DFT results

SrN2 (space group I4/mmm, #139), neutral V_N defect, N-rich case, periodic cell with 24 atoms / PET-MAD-S 1.6 (machine-learned potential) (remark: doubtful) / defect formation energy 0.9 eV
Ti2CN (space group R-3m, #166), neutral V_N defect, 28-atom supercell, elemental reference states / PET-OMat-S (machine-learned potential) / defect formation energy 2.7 eV
Ag2CO3 (space group P2_1/m, #11), neutral V_O defect (3-fold site), 36-atom supercell, elemental reference states / r²SCAN (remark: doubtful: it includes the strain energy of another functional's geometry) / defect formation energy 3.8 eV
ordered WS0.5Se1.5 (space group P3m1, #156), neutral V_S defect, 24-atom supercell, elemental reference states / PBE (remark: doubtful: it includes the strain energy of another functional's geometry) / defect formation energy 3.3 eV
Zn5HgSe6 (space group Pm, #6), neutral V_Zn defect (site 1 of 5), 24-atom supercell, elemental reference states / r²SCAN / defect formation energy 3.5 eV
Ni2LaB2C (space group I4/mmm, #139), neutral V_La defect, 30-atom supercell, elemental reference states / PBEsol / defect formation energy 4.8 eV
VTaN (space group P4/nmm, #129), neutral Vac_Ta defect, 24-atom supercell, elemental reference states / r²SCAN / defect formation energy 2.9 eV
TiMg2GeO6 (space group R3, #146), neutral V_Ti defect, 40-atom supercell, elemental reference states / PBEsol / defect formation energy 15.1 eV
ordered Ta0.5Nb0.5P (space group Cm, #8), neutral V_Ta defect (site 3 of 3), 36-atom supercell, elemental reference states / PBEsol / defect formation energy 4.6 eV
LuNaS2 (space group R-3m, #166), neutral V_S defect, 28-atom supercell, elemental reference states / PW91 / defect formation energy 5.0 eV
GeO2 (space group P43212), neutral O vacancy, 24-atom cell, O-rich / PBEsol+D3 (remark: doubtful: it includes the strain energy of another functional's geometry) / defect formation energy 2.9 eV
Si2GeN4 (space group P1, #1), neutral V_N defect (site 8 of 16), 28-atom supercell, elemental reference states / PET-OMat-S (machine-learned potential) / defect formation energy 3.8 eV
Cu2O (space group Pn-3m), neutral Cu vacancy, 24-atom cell, O-rich / r²SCAN+D3(BJ) / defect formation energy 0.0 eV
Si3C (space group R-3m, #166), neutral V_Si defect (next to 4 Si), Si-rich case, periodic cell with 32 atoms / MACE-MPA-0 (machine-learned potential) / defect formation energy -0.8 eV
ordered AlSe0.25S0.75 (space group P3m1, #156), neutral V_S defect (site 1 of 3), 32-atom supercell, elemental reference states / PET-MAD-S 1.6+D3(BJ) (machine-learned potential) / defect formation energy 4.3 eV
A15 Mo3Al (space group Pm-3n), neutral Al-on-Mo antisite, 32-atom cell, Mo-rich / PBEsol / defect formation energy 1.9 eV